Computed values

| Compound | System | Method | Remark | Result |
|---|---|---|---|---|
| α-cristobalite SiO2(101) surface with 4.9 single silanol groups/nm² | reaction OH* + phenol → OPh* + H2O (surface group's replacement), 1.63 nm² cell | rev-vdW-DF2//r²SCAN+rVV10 | not checked against measurements | transition-state energy above the adsorbed reactants 1.44 eV; barrier height measured from the separated reactants 0.56 eV; transition-state energy relative to the adsorbed products 0.94 eV |
| H-covered Ge(110) surface, apart from the reacting sites | reaction Br* + H* → HBr(g) (recombinative desorption) at two top atoms that face each other across a trough (Ge-Br and Ge-H), 1.36 nm² cell | HSE06-D3(BJ)//r²SCAN+rVV10 | r2SCAN+rVV10 missed its lab check on barriers; no saddle was found | activation barrier 2.68 eV; maximum uphill energy along the full pathway through desorption, from any state to any later one 2.68 eV |